With PBEsol on r2SCAN geometries, we obtain for Fe solute in Al3Sc in Pm-3m (element-rich limits at μ_i = μ_i(pure element) or where a vacancy formation energy reaches zero, other compounds neglected) (remark: the same calculation in r2SCAN missed its lab check) an Al-rich equilibrium activation enthalpy of diffusion via V_Al, with its most stable site as the zero of energy of 3.23 eV and an equilibrium activation energy Q for diffusion via Al vacancies in the Sc-rich limit, measured from its lowest-energy site of 2.60 eV.

Calculations on Mg solute in CuAl2 in I4/mcm (element-rich limits at μ_i = μ_i(pure element) or where a vacancy formation energy reaches zero, other compounds neglected) with r²SCAN (remark: this method missed its lab check; this route is in doubt) yield an equilibrium activation energy Q for diffusion via Al vacancies in the Cu-rich limit, measured from its lowest-energy site of 1.61 eV and an Al-rich equilibrium activation enthalpy of diffusion via V_Al, with its most stable site as the zero of energy of 1.85 eV.